First-principles data

We ran r2SCAN with HSE06 band edges on a Mg atom occupying an Al lattice site in monoclinic strontium monoaluminate (position 2a, x/a = 0.29, y/b = 0.66, z/c = 0.81) and found that its FWHM at room temperature of the luminescence from electron capture by a centre of charge 0 is 0.67 eV.
We ran r2SCAN with HSE06 band edges on the H interstitial in cubic zirconium tungstate (space group P2_13) and found that its 300 K emission peak width (FWHM) for capture of a VBM hole by the 0 charge state is 0.68 eV.
When a Mg atom occupying a Sc lattice site in Sr2Sc2(B2O5)(BO3)2 (space group P-1) is calculated with r2SCAN with HSE06 band edges (remark: further charges may be stable), the FWHM at room temperature of the luminescence from electron capture by a centre of charge 0 is 0.84 eV.
We ran r2SCAN+rVV10 with HSE06 band edges on K vacancy in KLi2AsSe4 (space group I-42m) (remark: further charges may be stable) and found that its FWHM at room temperature of the luminescence from electron capture by a centre of charge 0 is 0.42 eV.
We ran r2SCAN with HSE06 band edges on interstitial Zr in La4Zr3O12 (space group P1) and found that its 300 K emission peak width (FWHM) for capture of a VBM hole by the +3 charge state is 0.58 eV.
When the H interstitial in magnesium selenate (space group Pnma) is calculated with r2SCAN with HSE06 band edges, the 300 K emission peak width (FWHM) for capture of a VBM hole by the 0 charge state is 0.86 eV.
When interstitial H in InNbO4 (space group P2/c) is calculated with HSE06 (remark: further charges may be stable), the 300 K emission peak width (FWHM) for capture of a VBM hole by the 0 charge state is 0.69 eV.
When a S atom occupying a Se lattice site in silver hexaselenohypodiphosphate (space group P2_12_12_1) (position 4a, x/a = 0.24, y/b = 0.2, z/c = 0.79) is calculated with r2SCAN with HSE06 band edges (remark: further charges may be stable), the 300 K emission peak width (FWHM) for capture of a VBM hole by the -2 charge state is 0.54 eV.